Computed values

According to vdW-DF3-opt1, tetragonal TlKTe2 (I4/mcm, No. 140) has a Hill shear modulus of 13.79 GPa, a Hill-averaged Young's modulus of 33.94 GPa, an elastic modulus C11 of 35.05 GPa, an elastic modulus C12 of 14.90 GPa, an elastic modulus C13 of 11.22 GPa and an elastic modulus C33 of 44.66 GPa.